Compound & Space group & Method & Remark & Result \\
\hline
Te2AsPSe & C2/m, #12 & PET-OMAD-S+D3(BJ) (machine-learned potential) & - & Voigt–Reuss–Hill shear modulus 25.84 GPa; Young's modulus (Voigt–Reuss–Hill average) 67.19 GPa; ω_max(Γ) of the simulation cell 282.5 cm-1; ν_VRH 0.300 \\
TaWPd2 & P4mm & PET-MAD-S 1.6 (machine-learned potential) & doubtful: the cell is unstable against strain in DFT & Voigt–Reuss–Hill shear modulus 53.00 GPa; Young's modulus (Voigt–Reuss–Hill average) 146.8 GPa; elastic tensor component C11 262.7 GPa; elastic tensor component C12 245.3 GPa; elastic tensor component C13 162.6 GPa; elastic tensor component C33 269.3 GPa \\
La2Sc2Si2N & I4/mmm & PET-MAD-S 1.6 (machine-learned potential) & - & Voigt–Reuss–Hill shear modulus 34.53 GPa; Young's modulus (Voigt–Reuss–Hill average) 89.05 GPa; elastic tensor component C11 152.0 GPa; elastic tensor component C12 53.90 GPa; elastic tensor component C13 36.91 GPa; elastic tensor component C33 96.04 GPa \\
MoAu2Ag & P4/mmm, #123 & MACE-MPA-0 (machine-learned potential) & - & Voigt–Reuss–Hill shear modulus 42.85 GPa; Young's modulus (Voigt–Reuss–Hill average) 117.3 GPa; elastic tensor component C11 230.1 GPa; elastic tensor component C12 113.7 GPa; elastic tensor component C13 123.0 GPa; elastic tensor component C33 174.5 GPa \\
CsK2InCl6 & R-3 & Hartree-Fock & - & Voigt–Reuss–Hill shear modulus 6.00 GPa; Young's modulus (Voigt–Reuss–Hill average) 15.61 GPa; elastic tensor component C11 22.77 GPa; elastic tensor component C12 10.06 GPa; elastic tensor component C13 7.73 GPa; elastic tensor component C33 21.20 GPa \\
Y4N2BrCl5 & Cm & PET-OMAD-S (machine-learned potential) & - & Voigt–Reuss–Hill shear modulus 18.41 GPa; Young's modulus (Voigt–Reuss–Hill average) 44.99 GPa; ω_max(Γ) of the simulation cell 596.9 cm-1; mixing enthalpy with respect to C2/m Y2NCl3 and C2/m Y2NBr3 -1.981 meV per atom; ν_VRH 0.222; polycrystalline longitudinal sound velocity 3.617 km s⁻¹ \\
HfAuAl & F-43m, #216 & r²SCAN & - & Voigt–Reuss–Hill shear modulus 67.44 GPa; Young's modulus (Voigt–Reuss–Hill average) 173.8 GPa; elastic tensor component C11 207.2 GPa; elastic tensor component C12 101.9 GPa; elastic tensor component C44 79.55 GPa \\
Mg2AlNbO6 & R3, #146 & MACE-MPA-0 (machine-learned potential) & - & Voigt–Reuss–Hill shear modulus 84.98 GPa; Young's modulus (Voigt–Reuss–Hill average) 218.4 GPa; elastic tensor component C11 313.6 GPa; elastic tensor component C12 122.9 GPa; elastic tensor component C13 95.30 GPa; elastic tensor component C33 275.9 GPa \\